Simulation summary

crystal  symmetry  system  method  remark  result
amorphous In-Zn oxide (In:Zn = 1:2)  -  O atom (of those within 4 Å) whose 1s level changes most at interstitial H (charge -1)  r²SCAN ΔSCF  not checked against measurements; a learned potential made the glass; without the cell's charged background, about 0.2 eV higher per unit of positive charge; some sites may ionize in a larger cell; some sites aren't minima in HSE06; some sites include a lasting rearrangement of the glass; most sites probably have a lower form  average O 1s binding energy shift of 28 sites with respect to the O average in the defect-free film -0.29 eV; O 1s core-level binding energy shift relative to the O average in the defect-free film (minimum over 28 sites) -1.07 eV; highest O 1s core-level shift among 28 sites, relative to the mean O 1s binding energy of the defect-free film 0.46 eV; O 1s core-level shift (CLS) from the mean O 1s binding energy of the defect-free film, averaged over the 10 sites with 2 In and 2 Zn nearest neighbours -0.25 eV; average O 1s chemical shift for oxygen bonded to 3 In (3 sites, relative to the mean oxygen binding energy in the defect-free film) -0.85 eV; O 1s core-level shift (CLS) from the mean O 1s binding energy of the defect-free film, averaged over the 8 sites with 1 In and 3 Zn nearest neighbours -0.16 eV
Ir(111), with a quarter layer of O in fcc hollows (2×2)  -  O atom (in C3CoNO4; bonded to N) of reacted Co(CO)3(NO) (split into C2CoNO3 (on Ir) and CO (on Ir and O)), coverage 0.98 per nm²  PBEsol ΔSCF on r²SCAN+rVV10 geometries  not checked against measurements; other products may be lower  BE(O 1s) + Φ(adsorbate-free surface) − BE(O 1s, O bonded to N in Co(CO)₃(NO) gas) -3.47 eV
HfZrO4  Pc  La on Hf's site next to N on O's site, polar orthorhombic phase, Hf and Zr in alternate (001) planes, charge +2, on the O site with 2 Hf at 2.12 to 2.24 Å and 2 Zr at 2.15 to 2.26 Å, atom: O with 1 Hf at 2.08 Å, 2 Zr at 2.12 to 2.22 Å, 1 La at 2.48 Å and 1 N at 2.66 Å, 2.5 Å from the defect  r²SCAN ΔSCF  such values missed their lab check  O 1s core-level shift relative to the same site in the perfect crystal 0.31 eV; ΔEB(O 1s) relative to the perfect-crystal O site average 0.53 eV; O 1s BE shift due to initial-state effects, relative to the same lattice site in the pristine bulk 0.32 eV; core-hole screening component of the oxygen 1s XPS chemical shift vs. the same crystallographic site in the defect-free crystal -0.01 eV
monoclinic HfO2(010) between W(110) electrodes  -  O atom (bonded to 1 Si at 1.86 Å and 3 W at 2.09 to 2.31 Å; bonded to the added Si; 1.4 Å outside the electrode's outer plane) at Si on Hf's site (2.8 Å into the monoclinic HfO2(010) from the electrode's outer plane) in a stack  PBEsol ΔSCF on r²SCAN geometries  atoms' shifts narrowly missed their lab check; one small model of the interface; includes a wider rearrangement of the stack; atoms move off their sites  O 1s core-level shift relative to the same atom in the defect-free structure 0.47 eV; O 1s initial-state shift referenced to the same atom without the defect 0.94 eV; ΔEB^final(O 1s), screening term only, vs. the same atom without the defect -0.47 eV
Si(100)-(2×1), with one NH2 and one H on each dimer, and every NH2 on the same side of the row  -  O atom (bonded to 2 Si of the surface; O-surface Si 1.65 to 1.67 Å) of reacted RuO4 (split into ORu (on Si) and 3 × O (on Si)), coverage 0.85 per nm²  r²SCAN ΔSCF on r²SCAN+rVV10 geometries  not checked against measurements; other products may be lower  O 1s binding energy shift relative to O bonded to Ru in gas-phase RuO₄ -3.89 eV; initial-state contribution to the O 1s core-level shift relative to O bonded to Ru in gas-phase RuO₄ -2.67 eV; final-state contribution to the O 1s core-level shift relative to O bonded to Ru in gas-phase RuO₄ -1.22 eV
amorphous In-Ga-O with In:Ga = 1:2  -  O atom (neighbours Ga at 1.82 Å (which has 4 O), Ga at 1.87 Å (4 O), In at 2.15 Å (5 O); 2.58 Å from the defect) at an O vacancy holding one H (charge +1; as H on metal; the missing O was bonded to 2 In and 2 Ga; nearest metals Ga at 1.9 Å, In at 2.1 Å, In at 2.3 Å, Ga at 2.5 Å and Ga at 3.7 Å)  r²SCAN ΔSCF  not checked against measurements; a learned potential made the glass; the structure isn't a minimum in HSE06; without the cell's charged background, about 0.2 eV higher per unit of positive charge  O 1s core-level shift (CLS) from the mean O binding energy in the pristine film 0.98 eV
zircon (ZrSiO₄)  -  (v_Zr–F_O) defect complex, charge -3, atom: O with 1 Si at 1.59 Å and 1 Zr at 2.06 Å, 2.2 Å from the defect  PBEsol ΔSCF on r²SCAN geometries  such values missed their lab check  O 1s core-level shift relative to the perfect crystal -1.95 eV
Al₂O₃ on the Ga-terminated (001) face of GaSb  -  O atom (bonded to 3 Al at 1.71 to 1.86 Å; 6.0 Å into the amorphous Al2O3 from the interface) in a stack  r²SCAN ΔSCF on HSE06 geometries  atoms' shifts narrowly missed their lab check; one small model of the interface  O 1s core-electron binding energy shift (ΔCEBE), with the a-Al₂O₃ interior average set to zero -0.29 eV
α-cristobalite SiO2(101) with 4.9 single silanols per nm²  -  O atom (in HIOSb; bonded to H and Sb; accepting an H bond from O, donating an H bond to O) of the adsorbed product of the step O-SbI2* + H2O → O-SbI(OH)* + HI (earlier: SbI3 binds at O-H and loses I as HI), coverage 0.61 per nm²  HSE06 ΔSCF on r²SCAN+rVV10 geometries  not checked against measurements; the product may have lower forms; less sure, as electrons probably drifted into a level that the hole pulls down  O 1s core-level shift with respect to O bound to 2 H atoms in gaseous H₂O -2.22 eV
Al₂O₃ on SiO₂ (both amorphous)  -  O atom (bonded to 3 Al at 1.75 to 2.00 Å; 2.4 Å from the defect's centre; 3.0 Å into the amorphous Al2O3 from the interface) at an O vacancy with added 2 H (charge +4; 1.4 Å into the amorphous Al2O3 from the interface) in a stack  HSE06 ΔSCF  atoms' shifts narrowly missed their lab check; one small model of the interface; includes a wider rearrangement of the stack; an unsure alignment; the passivant doesn't stay bonded at the defect  O 1s core-level shift relative to the same atom in the defect-free structure 2.19 eV
amorphous Al2O3 on bixbyite In2O3(001)  -  O atom (bonded to 2 Al at 1.83 to 1.85 Å and 2 In at 2.26 to 2.34 Å; 4.0 Å from the defect's centre; at the interface) at an O vacancy with 2 N in place of 2 O beside it (charge +4; 0.9 Å into the amorphous Al2O3 from the interface) in a stack  r²SCAN ΔSCF on HSE06 geometries  atoms' shifts narrowly missed their lab check; one small model of the interface; includes a wider rearrangement of the stack; atoms move off their sites  O 1s core-level shift relative to the same atom in the defect-free structure 1.67 eV
amorphous In-Ga-Zn oxide (In:Ga:Zn = 2:1:3)  -  O atom (neighbours Ga at 1.87 Å (which has 5 O), Zn at 1.97 Å (4 O), In at 2.18 Å (6 O), In at 2.49 Å (6 O)), defect-free, quenched sample 6  LAK ΔSCF on r²SCAN geometries  not checked against measurements; a learned potential made the glass  O 1s core-level shift (CLS) from the mean O binding energy in the pristine film -0.49 eV
amorphous In-Zn oxide (In:Zn = 1:1)  -  O atom (of a hydroxyl; neighbours Zn at 2.06 Å (which has 5 O), Zn at 2.14 Å (6 O), In at 2.18 Å (6 O); H at 0.972 Å; 0.97 Å from the defect) at interstitial H (charge +1; as a hydroxyl; nearest metals Zn at 2.5 Å, Zn at 2.5 Å, Zn at 2.5 Å, In at 2.7 Å and In at 2.8 Å)  HSE06 ΔSCF on r²SCAN geometries  a learned potential made the glass; includes a lasting rearrangement of the glass; without the cell's charged background, about 0.2 eV higher per unit of positive charge  O 1s core-level shift (CLS) from the mean O binding energy in the pristine film 1.68 eV
SiO₂ on the polar planes of SiC (4H polytype)  -  O atom (bonded to 2 Si at 1.59 to 1.60 Å with an angle of 133°; 3.0 Å from the defect's centre; 1.8 Å into the amorphous SiO2 from the interface at the C face (000-1) of 4H-SiC) at a C dangling bond (backed by three Si) with added F (charge 0; 0.2 Å into the 4H-SiC from the interface at the C face (000-1) of 4H-SiC) in a stack  r²SCAN ΔSCF on HSE06 geometries  atoms' shifts narrowly missed their lab check; one small model of the interface  O 1s core-level shift relative to the same atom in the defect-free structure -0.21 eV
amorphous In-Zn oxide (In:Zn = 2:1)  -  O atom (neighbours Zn at 1.97 Å (which has 4 O), In at 2.15 Å (4 O), In at 2.22 Å (6 O), In at 2.34 Å (6 O); 2.69 Å from the defect) at an O vacancy (charge +2; the missing O was bonded to 3 In; nearest metals In at 2.0 Å, In at 2.5 Å, In at 3.4 Å, In at 3.5 Å and In at 3.7 Å)  r²SCAN ΔSCF  not checked against measurements; a learned potential made the glass; without the cell's charged background, about 0.2 eV higher per unit of positive charge  O 1s core-level shift (CLS) from the mean O binding energy in the pristine film 0.33 eV
HfO2 on Si(001)  -  O atom (bonded to 2 Hf at 1.94 to 1.96 Å with an angle of 136°; 2.5 Å from the defect's centre; 7.0 Å into the amorphous HfO2 from the other interface) at an O vacancy (charge +2; 6.6 Å into the amorphous HfO2 from the interface) in a stack  HSE06 ΔSCF  atoms' shifts narrowly missed their lab check; one small model of the interface  O 1s CLS vs. mean BE inside defect-free a-HfO₂ -0.39 eV
SiO2 on Si0.75Ge0.25(110) strained to Si  -  O atom (bonded to 1 P at 1.59 Å and 1 Si at 1.60 Å with an angle of 159°; bonded to the added P; 3.9 Å into the amorphous SiO2 from the interface) at a Si dangling bond (backed by three O) with P in place of the Si (charge 0; 4.3 Å into the amorphous SiO2 from the interface) in a stack  HSE06 ΔSCF  atoms' shifts narrowly missed their lab check; one small model of the interface  O 1s CLS vs. mean BE inside defect-free a-SiO₂ -0.25 eV
SiO₂/Si(111)  -  O atom (bonded to 2 Si at 1.61 to 1.62 Å with an angle of 124°; 3.4 Å from the defect's centre; 5.8 Å into the amorphous SiO2 from the interface) at an O vacancy (charge 0; 2.5 Å into the amorphous SiO2 from the interface) in a stack  HSE06 ΔSCF  atoms' shifts narrowly missed their lab check; one small model of the interface  O 1s core-level shift relative to the same atom in the defect-free structure 0.06 eV
HfO₂ on Al₂O₃ (both amorphous)  -  O atom (bonded to 3 Al at 1.79 to 1.89 Å; 7.6 Å from the defect's centre; 2.8 Å into the amorphous Al2O3 from the interface) at interstitial H (charge -1; 2.3 Å into the amorphous HfO2 from the interface) in a stack  PBEsol ΔSCF on HSE06 geometries  atoms' shifts narrowly missed their lab check; one small model of the interface  O 1s core-level shift relative to the same atom in the defect-free structure -0.12 eV; O 1s initial-state shift referenced to the same atom without the defect -0.11 eV; ΔEB^final(O 1s), screening term only, vs. the same atom without the defect -0.01 eV
HfO2/SiO2 on Si0.75Ge0.25(001) strained to Si  -  O atom (bonded to 2 Si at 1.59 to 1.66 Å with an angle of 150°; 2.5 Å from the defect's centre; 1.0 Å into the amorphous SiO2 from the Si0.75Ge0.25/SiO2 interface at the channel's upper face) at an O vacancy with added F (charge -1; 0.6 Å into the amorphous SiO2 from the Si0.75Ge0.25/SiO2 interface at the channel's upper face) in a stack  HSE06 ΔSCF  atoms' shifts narrowly missed their lab check; one small model of the interface; the alloy is an ordered stand-in  O 1s core-electron binding energy (CEBE) minus its mean inside the amorphous SiO₂ on the channel's top face without the defect -1.00 eV
monoclinic HfO2  P21/c  F on O's site next to La on Hf's site, charge -2, on the O site with 3 Hf at 2.04 to 2.14 Å, atom: O with 2 Hf at 1.98 to 2.07 Å and 1 La at 2.23 Å, 2.2 Å from the defect  HSE06 ΔSCF on r²SCAN geometries  such values missed their lab check  O 1s core-level shift relative to the same site in the perfect crystal -0.83 eV; ΔEB(O 1s) relative to the perfect-crystal O site average -1.09 eV
sapphire (Al₂O₃)  -  (Hf_Al–C_Al) defect complex, charge +2, atom: O with 1 C at 1.30 Å and 1 Al at 2.01 Å, 1.3 Å from the defect  r²SCAN ΔSCF  such values missed their lab check  O 1s core-level shift relative to the perfect crystal 3.15 eV; initial-state contribution to the O 1s core-level shift relative to the perfect crystal 3.25 eV; screening contribution to the O 1s binding-energy shift with respect to the pristine crystal -0.10 eV
HfO₂ on In₃GaZn₂O₈ (both amorphous)  -  O atom (bonded to 1 Zn at 1.98 Å and 3 Hf at 2.06 to 2.55 Å; 2.1 Å from the defect's centre; 1.8 Å into the amorphous HfO2 from the interface) at an O vacancy (charge 0; 0.1 Å into the amorphous HfO2 from the interface) in a stack  r²SCAN ΔSCF on HSE06 geometries  atoms' shifts narrowly missed their lab check; one small model of the interface  O 1s core-level shift relative to the same atom in the defect-free structure 0.11 eV
Al₂O₃ on InGaZnO₄ (both amorphous)  -  O atom (bonded to 3 Ga at 1.87 to 1.95 Å; 3.5 Å from the defect's centre; 3.9 Å into the amorphous InGaZnO4 from the interface) at N on O's site with added H (charge 0; 0.7 Å into the amorphous InGaZnO4 from the interface) in a stack  r²SCAN ΔSCF on HSE06 geometries  atoms' shifts narrowly missed their lab check; one small model of the interface; includes a wider rearrangement of the stack  O 1s CLS vs. mean BE inside defect-free a-InGaZnO₄ 0.50 eV
rhombohedral AlLaO₃  -  (Sr_La–Hf_Al) defect complex, charge 0, atom: O with 1 Al at 1.85 Å, 1 Hf at 2.01 Å, 3 La at 2.53 to 2.99 Å and 1 Sr at 2.79 Å, 2.0 Å from the defect  PBEsol ΔSCF on r²SCAN geometries  such values missed their lab check  O 1s core-level shift relative to the perfect crystal 0.24 eV
HfSiO₄/Si(001)  -  O atom (bonded to 1 Si at 1.69 Å and 2 Hf at 2.13 to 2.19 Å; 5.4 Å from the defect's centre; 3.1 Å into the amorphous HfSiO4 from the interface) at an O vacancy (charge 0; 2.8 Å into the amorphous HfSiO4 from the interface) in a stack  r²SCAN ΔSCF on HSE06 geometries  atoms' shifts narrowly missed their lab check; one small model of the interface; includes a wider rearrangement of the stack; atoms move off their sites  O 1s CLS vs. mean BE inside defect-free a-HfSiO₄ 0.47 eV
amorphous Ga-Zn-O with Ga:Zn = 1:1  -  O atom (of a hydroxyl; neighbours Ga at 1.83 Å (which has 4 O), Ga at 2.04 Å (5 O); H at 0.968 Å; 0.97 Å from the defect) at an O vacancy holding two H (charge +2; as one H on metal and a hydroxyl; the missing O was bonded to 2 Ga and 1 Zn; nearest metals Ga at 1.7 Å, Ga at 1.9 Å, Zn at 2.3 Å, Zn at 2.7 Å and Ga at 3.4 Å)  LAK ΔSCF on r²SCAN geometries  a learned potential made the glass; without the cell's charged background, about 0.2 eV higher per unit of positive charge  O 1s core-level shift (CLS) from the mean O binding energy in the pristine film 2.10 eV
In-Ga-Zn oxide (amorphous, 3:1:2 metal atomic ratio)  -  O atom (of a hydroxyl; neighbours Zn at 1.88 Å (which has 4 O), Zn at 1.97 Å (5 O); H at 0.972 Å; 0.97 Å from the defect) at interstitial H (charge +1; as a hydroxyl; nearest metals Zn at 2.3 Å, Zn at 2.5 Å, Zn at 2.8 Å, Ga at 3.1 Å and Zn at 3.1 Å)  LAK ΔSCF on r²SCAN geometries  a learned potential made the glass; without the cell's charged background, about 0.2 eV higher per unit of positive charge  O 1s core-level shift (CLS) from the mean O binding energy in the pristine film 1.53 eV
amorphous In-Ga-O with In:Ga = 1:1  -  O atom (neighbours Ga at 1.85 Å (which has 4 O), Ga at 1.88 Å (5 O), In at 2.21 Å (5 O); 3.9 Å from the defect) at an O vacancy (charge +2; the missing O was bonded to 2 In and 1 Ga; nearest metals In at 2.1 Å, In at 2.7 Å, Ga at 3.0 Å, Ga at 3.0 Å and Ga at 3.2 Å)  LAK ΔSCF on r²SCAN geometries  not checked against measurements; a learned potential made the glass; includes a lasting rearrangement of the glass; without the cell's charged background, about 0.2 eV higher per unit of positive charge  O 1s core-level shift (CLS) from the mean O binding energy in the pristine film 0.01 eV
bare TiN(100)  -  O atom (bonded to C and Si, and to Ti of the surface; O-C 1.41 Å, O-Si 1.83 Å, O-surface Ti 2.07 Å; one of 2 alike) of intact adsorbed Si(nPr)(OMe)3, coverage 0.56 per nm²  r²SCAN ΔSCF on r²SCAN+rVV10 geometries  not checked against measurements; the hole is probably overscreened in this small cell  core-level O 1s binding-energy shift (relative to O bonded to C and Si in gaseous Si(nPr)(OMe)3, after adding the adsorbate-free surface's work function) -2.33 eV; final-state (screening) part of the O 1s shift (relative to O bonded to C and Si in gaseous Si(nPr)(OMe)3, after adding the adsorbate-free surface's work function) -2.38 eV
HfO₂ on SiO₂ (both amorphous)  -  O atom (bonded to 1 O at 1.45 Å, 1 Si at 1.75 Å and 1 Hf at 2.33 Å; bonded to the added O; 1.7 Å into the amorphous SiO2 from the interface) at interstitial O (charge 0; 2.2 Å into the amorphous SiO2 from the interface) in a stack  PBEsol ΔSCF on HSE06 geometries  atoms' shifts narrowly missed their lab check; one small model of the interface; a final state kept from drawing electrons into an empty level; includes this model's interface dipole  O 1s CLS vs. mean BE inside defect-free a-HfO₂ 3.49 eV; ΔE_init(O 1s) relative to the mean binding energy inside defect-free a-HfO₂ 2.85 eV; final-state contribution to the O 1s core-level shift relative to the mean line inside defect-free amorphous HfO₂ 0.64 eV
bare Co(0001) slab  -  O atom (bonded to Mo, and to 3 Co of the surface) of intact adsorbed MoOCl4, surface concentration Γ = 1.19 nm⁻²  r²SCAN ΔSCF on r²SCAN+rVV10 geometries  not checked against measurements; at best metastable, as a reacted form is lower  BE(O 1s) + Φ(adsorbate-free surface) − BE(O 1s, O bonded to Mo in MoOCl₄ gas) -3.67 eV; O 1s BE shift, initial-state part (adsorbate-free surface WF added, reference: O bonded to Mo in gas-phase MoOCl₄) -1.07 eV; electronic relaxation part of the work-function-corrected oxygen 1s XPS shift vs. O attached to Mo in MoOCl₄ vapour (Φ of the adsorbate-free surface added) -2.60 eV